{"compound": "amorphous SiO2 with 4.1 OH groups/nm²", "system": "Si atom (in SiH2; bonded to 2 H, and to O and Si of the surface) of reacted SiH2 (inserted into a surface Si-O bond), coverage 0.69 × 10¹⁴ cm⁻²", "method": "HSE06 ΔSCF on r2SCAN+rVV10 geometries", "remark": "not checked against measurements; one small patch, and a learned potential made the glass; the surface is metastable, as it has a lower form; other products may be lower", "Si 2p3/2 CLS relative to Si coordinated to 2 H in an isolated SiH2 molecule [eV]": -1.16}
{"compound": "amorphous InGaZnO4 with 6.9 OH groups/nm²", "system": "Si atom (bonded to 3 Cl and Si) of intact adsorbed Si2Cl6, coverage 0.86 × 10¹⁴ cm⁻²", "method": "r2SCAN ΔSCF on r2SCAN+rVV10 geometries", "remark": "not checked against measurements; one small patch, and a learned potential made the glass; the surface is metastable, as it has a lower form; at best metastable, as a reacted form is lower; a bond of the surface opens", "Si 2p3/2 binding energy shift relative to Si bonded to 3 Cl and Si in gas-phase Si2Cl6 [eV]": -2.03, "Si 2p3/2 BE shift due to initial-state effects (ref. Si bound to 3 Cl and Si in Si2Cl6 vapour) [eV]": -0.96, "Si 2p3/2 BE shift due to final-state effects (ref. Si bound to 3 Cl and Si in Si2Cl6 vapour) [eV]": -1.07}
{"compound": "clean (0001) surface of ruthenium", "system": "Si atom (in C3H7Cl2Si; bonded to C and 2 Cl, and to Ru of the surface) of reacted Si(nPr)Cl3 (split into C3H7Cl2Si (on Ru) and Cl (on Ru)), coverage 0.99 × 10¹⁴ cm⁻²", "method": "PBEsol ΔSCF on r2SCAN+rVV10 geometries", "remark": "not checked against measurements; other products may be lower", "core-level Si 2p3/2 binding-energy shift (relative to Si bonded to C and 3 Cl in gaseous Si(nPr)Cl3, after adding the adsorbate-free surface's work function) [eV]": -2.79}
{"compound": "clean (0001) surface of cobalt", "system": "Si atom (in C6H18N3Si; bonded to 3 N, and to 3 Co of the surface) of reacted SiH(NMe2)3 (split into C6H18N3Si (on Co) and H (on Co)), coverage 1.19 × 10¹⁴ cm⁻²", "method": "r2SCAN ΔSCF on r2SCAN+rVV10 geometries", "remark": "not checked against measurements; other products may be lower", "core-level Si 2p3/2 binding-energy shift (relative to Si bonded to H and 3 N in gaseous SiH(NMe2)3, after adding the adsorbate-free surface's work function) [eV]": -0.54, "initial-state part of the Si 2p3/2 shift (relative to Si bonded to H and 3 N in gaseous SiH(NMe2)3, after adding the adsorbate-free surface's work function) [eV]": 2.19, "final-state (screening) part of the Si 2p3/2 shift (relative to Si bonded to H and 3 N in gaseous SiH(NMe2)3, after adding the adsorbate-free surface's work function) [eV]": -2.73}
{"compound": "(2×2)-O_fcc/Ir(111) at θ_O = 0.25", "system": "Si atom (in Cl2Si; bonded to 2 Cl, and to O and Ir of the surface) of reacted Si2Cl6 (split into Cl2Si (on Ir and O), Cl3OSi (with O from the slab, on Ir) and Cl (on Ir)), coverage 0.98 × 10¹⁴ cm⁻²", "method": "PBEsol ΔSCF on r2SCAN+rVV10 geometries", "remark": "not checked against measurements; other products may be lower", "Si 2p3/2 core-level shift relative to Si bonded to 3 Cl and one Si in gas-phase Si2Cl6 after adding the work function of the adsorbate-free surface [eV]": -1.89}
{"compound": "amorphous Al2O3 with 7.2 OH per nm²", "system": "Si atom (in CH3Cl2Si; bonded to C and 2 Cl, and to O of the surface) of reacted SiMeCl3 (split into CH3Cl2Si (on O) and Cl (with no bond to the surface)), coverage 0.90 per nm²", "method": "PBEsol ΔSCF on r2SCAN+rVV10 geometries", "remark": "not checked against measurements; one small patch, and a learned potential made the glass; the surface is metastable, as it has a lower form; other products may be lower", "core-level Si 2p3/2 binding-energy shift (relative to Si bonded to C and 3 Cl in gaseous SiMeCl3) [eV]": -1.57}
{"compound": "hydroxylated monoclinic HfO2(-111), with 2.3 terminal OH and 2.3 bridging OH per nm²", "system": "Si atom (bonded to 3 H and N, and to O of the surface) of intact adsorbed SiH3(NiPr2), coverage 0.76 per nm²", "method": "PBEsol ΔSCF on r2SCAN+rVV10 geometries", "remark": "not checked against measurements", "ΔBE(Si 2p3/2) vs. Si bonded to 3 H and N in SiH3(NiPr2)(g) [eV]": -0.61}
{"compound": "clean MgO(100) surface", "system": "Si atom (in H9NSi3; bonded to 2 H and N, and to O of the surface) of reacted trisilylamine (rearranged), coverage 0.71 × 10¹⁴ cm⁻²", "method": "PBEsol ΔSCF on r2SCAN+rVV10 geometries", "remark": "not checked against measurements; other products may be lower", "ΔBE(Si 2p3/2) vs. Si bonded to 3 H and N in SiH3(NSi2H6)(g) [eV]": -1.51}
{"compound": "silicon (100) surface in the 2×1 reconstruction with one fluorine atom bonded to each dimer atom", "system": "Si atom (in C3H9Si; bonded to 3 C, and to F of the surface) of reacted SiHMe3 (split into C3H9FSi (with F from the slab, with no bond to the surface) and H (on Si)), coverage 0.85 × 10¹⁴ cm⁻²", "method": "HSE06 ΔSCF on r2SCAN+rVV10 geometries", "remark": "not checked against measurements; other products may be lower", "core-level Si 2p3/2 binding-energy shift (relative to Si bonded to H and 3 C in gaseous SiHMe3) [eV]": 1.16}
{"compound": "bare RuAl(110)", "system": "Si atom (bonded to 2 C and 2 Cl) of intact adsorbed SiMe2Cl2, coverage 1.00 per nm²", "method": "r2SCAN ΔSCF on r2SCAN+rVV10 geometries", "remark": "not checked against measurements; at best metastable, as a reacted form is lower", "core-level Si 2p3/2 binding-energy shift (relative to Si bonded to 2 C and 2 Cl in gaseous SiMe2Cl2, after adding the adsorbate-free surface's work function) [eV]": -0.92, "initial-state part of the Si 2p3/2 shift (relative to Si bonded to 2 C and 2 Cl in gaseous SiMe2Cl2, after adding the adsorbate-free surface's work function) [eV]": 1.33, "final-state (screening) part of the Si 2p3/2 shift (relative to Si bonded to 2 C and 2 Cl in gaseous SiMe2Cl2, after adding the adsorbate-free surface's work function) [eV]": -2.25}
{"compound": "pristine CoSi2(111) terminated by a complete Si–Co–Si triple layer", "system": "Si atom (in C2H6ClSi; bonded to 2 C and Cl, and to Co of the surface) of reacted SiMe2Cl2 (split into C2H6ClSi (on Co) and Cl (on Co and Si)), coverage 0.91 × 10¹⁴ cm⁻²", "method": "r2SCAN ΔSCF on r2SCAN+rVV10 geometries", "remark": "not checked against measurements; other products may be lower", "core-level Si 2p3/2 binding-energy shift (relative to Si bonded to 2 C and 2 Cl in gaseous SiMe2Cl2, after adding the adsorbate-free surface's work function) [eV]": -2.84, "initial-state part of the Si 2p3/2 shift (relative to Si bonded to 2 C and 2 Cl in gaseous SiMe2Cl2, after adding the adsorbate-free surface's work function) [eV]": -0.23, "final-state (screening) part of the Si 2p3/2 shift (relative to Si bonded to 2 C and 2 Cl in gaseous SiMe2Cl2, after adding the adsorbate-free surface's work function) [eV]": -2.61}
{"compound": "clean NiAl(110) surface", "system": "Si atom (in Cl5Si2; bonded to 3 Cl and Si) of reacted Si2Cl6 (split into Cl5Si2 (on Ni) and Cl (on Al and Ni)), coverage 1.08 × 10¹⁴ cm⁻²", "method": "PBEsol ΔSCF on r2SCAN+rVV10 geometries", "remark": "not checked against measurements; other products may be lower", "Si 2p3/2 core-level shift relative to Si bonded to 3 Cl and one Si in gas-phase Si2Cl6 after adding the work function of the adsorbate-free surface [eV]": -2.14}
{"compound": "bare Cu(111)", "system": "Si atom (bonded to 3 H, and to 2 Cu of the surface; one of 2 alike) of intact adsorbed Si3H8, coverage 1.14 per nm²", "method": "RPBE ΔSCF on r2SCAN+rVV10 geometries", "remark": "not checked against measurements; partly dissociated, with a bond stretched by over 18%", "Si 2p3/2 core-level shift relative to Si bonded to 3 H and one Si in gas-phase Si3H8 after adding the work function of the adsorbate-free surface [eV]": -1.98}
{"compound": "clean NiSi(010) (Pnma setting, b the shortest axis)", "system": "Si atom (bonded to 2 H and N, and to 2 Ni and Si of the surface) of intact adsorbed SiH3(NiPr2), coverage 0.89 × 10¹⁴ cm⁻²", "method": "RPBE ΔSCF on r2SCAN+rVV10 geometries", "remark": "not checked against measurements; the thin slab distorts; the surface is metastable, as it has a lower form", "Si 2p3/2 core-electron binding energy shift (ΔCEBE) relative to Si attached to 3 H and N in an isolated SiH3(NiPr2) molecule, once the adsorbate-free surface's work function is added [eV]": -0.92}
{"compound": "amorphous Si3N4 with 4.3 NH2 and 4.3 NH per nm²", "system": "Si atom (in C3H9Si; bonded to 3 C, and to N of the surface) of the adsorbed product of the step N-H* + SiMe3(NMe2) → N-SiMe3* + HNMe2, coverage 0.86 per nm²", "method": "r2SCAN ΔSCF on r2SCAN+rVV10 geometries", "remark": "not checked against measurements; one small patch, and a learned potential made the glass; the surface is metastable, as it has a lower form; the product may have lower forms", "Si 2p3/2 XPS chemical shift vs. Si bonded to N and 3 C in gas-phase DMATMS [eV]": -1.36, "initial-state part of the Si 2p3/2 shift (relative to Si bonded to N and 3 C in gaseous SiMe3(NMe2)) [eV]": -0.33, "final-state (screening) part of the Si 2p3/2 shift (relative to Si bonded to N and 3 C in gaseous SiMe3(NMe2)) [eV]": -1.03}
{"compound": "clean (-111)-oriented monoclinic ZrO2 surface", "system": "Si atom (in Cl2HSi; bonded to H and 2 Cl, and to O of the surface) of reacted SiHCl3 (split into Cl2HSi (on O and Zr) and Cl (on Zr)), coverage 0.75 × 10¹⁴ cm⁻²", "method": "HSE06 ΔSCF on r2SCAN+rVV10 geometries", "remark": "not checked against measurements; other products may be lower", "Si 2p3/2 BE relative to that of Si coordinated to H and 3 Cl in SiHCl3 vapor [eV]": -1.30}
{"compound": "bare InP(110)", "system": "Si atom (in C3H9Si; bonded to 3 C, and to P of the surface) of the adsorbed product of the step SiMe3(NMe2) → SiMe3* + NMe2*, coverage 0.68 per nm²", "method": "r2SCAN ΔSCF on r2SCAN+rVV10 geometries", "remark": "not checked against measurements; the product may have lower forms", "Si 2p3/2 XPS chemical shift vs. Si bonded to N and 3 C in gas-phase DMATMS [eV]": -0.70, "initial-state part of the Si 2p3/2 shift (relative to Si bonded to N and 3 C in gaseous SiMe3(NMe2)) [eV]": 1.18, "final-state (screening) part of the Si 2p3/2 shift (relative to Si bonded to N and 3 C in gaseous SiMe3(NMe2)) [eV]": -1.88}
{"compound": "unpassivated germanium (100) in the p(2×2) tilted-dimer structure", "system": "Si atom (in SiH3; bonded to 3 H, and to Ge of the surface; one of 2 alike) of reacted Si2H6 (split into 2 × SiH3 (on Ge)), coverage 0.78 × 10¹⁴ cm⁻²", "method": "r2SCAN ΔSCF on r2SCAN+rVV10 geometries", "remark": "not checked against measurements; other products may be lower", "Si 2p3/2 binding energy shift relative to Si bonded to 3 H and Si in gas-phase Si2H6 [eV]": -1.85, "Si 2p3/2 BE shift due to initial-state effects (ref. Si bound to 3 H and Si in Si2H6 vapour) [eV]": 0.27, "Si 2p3/2 BE shift due to final-state effects (ref. Si bound to 3 H and Si in Si2H6 vapour) [eV]": -2.12}
{"compound": "adsorbate-free In2O3(111) in the bixbyite structure", "system": "Si atom (in C3H9Si; bonded to 3 C, and to O of the surface) of reacted SiMe3Cl (split into C3H9Si (on O) and Cl (on In)), coverage 0.56 × 10¹⁴ cm⁻²", "method": "r2SCAN ΔSCF on r2SCAN+rVV10 geometries", "remark": "not checked against measurements; other products may be lower", "Si 2p3/2 binding energy shift relative to Si bonded to 3 C and one Cl in gas-phase SiMe3Cl [eV]": -1.42, "initial-state part of the Si 2p3/2 shift (relative to Si bonded to 3 C and Cl in gaseous SiMe3Cl) [eV]": -0.39, "final-state (screening) part of the Si 2p3/2 shift (relative to Si bonded to 3 C and Cl in gaseous SiMe3Cl) [eV]": -1.03}
{"compound": "clean (110) surface of molybdenum", "system": "Si atom (in F3Si; bonded to 3 F, and to Mo of the surface) of reacted SiF4 (split into F3Si (on Mo) and F (on Mo)), coverage 0.89 × 10¹⁴ cm⁻²", "method": "RPBE ΔSCF on r2SCAN+rVV10 geometries", "remark": "not checked against measurements; other products may be lower", "Si 2p3/2 binding energy shift relative to Si bonded to 4 F in gas-phase SiF4, with the work function of the adsorbate-free surface added [eV]": -5.36}
{"compound": "clean AlN(10-10) surface", "system": "Si atom (in C2H7Si; bonded to H and 2 C, and to N of the surface) of reacted SiHMe3 (split into C2H7Si (on Al and N) and CH3 (on Al)), coverage 1.08 × 10¹⁴ cm⁻²", "method": "r2SCAN ΔSCF on r2SCAN+rVV10 geometries", "remark": "not checked against measurements; other products may be lower", "core-level Si 2p3/2 binding-energy shift (relative to Si bonded to H and 3 C in gaseous SiHMe3) [eV]": 0.16, "initial-state part of the Si 2p3/2 shift (relative to Si bonded to H and 3 C in gaseous SiHMe3) [eV]": 1.64, "final-state (screening) part of the Si 2p3/2 shift (relative to Si bonded to H and 3 C in gaseous SiHMe3) [eV]": -1.48}
{"compound": "distorted cubic TaN(100) without adsorbates", "system": "Si atom (in C3H9Si; bonded to 3 C, and to N of the surface) of reacted SiHMe3 (split into C3H9Si (on N) and H (on Ta)), coverage 0.65 × 10¹⁴ cm⁻²", "method": "r2SCAN ΔSCF on r2SCAN+rVV10 geometries", "remark": "not checked against measurements; the thin slab distorts; the surface is metastable, as it has a lower form; the slab is probably too thin, so it may be 0.4 eV off; other products may be lower", "core-level Si 2p3/2 binding-energy shift (relative to Si bonded to H and 3 C in gaseous SiHMe3, after adding the adsorbate-free surface's work function) [eV]": -1.31, "initial-state part of the Si 2p3/2 shift (relative to Si bonded to H and 3 C in gaseous SiHMe3, after adding the adsorbate-free surface's work function) [eV]": 0.84, "final-state (screening) part of the Si 2p3/2 shift (relative to Si bonded to H and 3 C in gaseous SiHMe3, after adding the adsorbate-free surface's work function) [eV]": -2.15}